DFT results

HSE06+D3 gives C4F6 in R-3m (at 3 GPa) a volume of 11.5 Å³/atom.

DFT-PBEsol gives NiMo5 in Cmmm (remark: without LO-TO splitting) a highest zone-center phonon of 234 cm-1.

DFT (r2SCAN) gives Ca2LaAg2In7 in R-3m a density of states within about 0.4 eV of the Fermi level of 0.403 states/eV per atom.

MEAM (force field) predicts that MnFe3 in P4/mmm has an energy relative to the Fm-3m order of 3.395 meV/atom.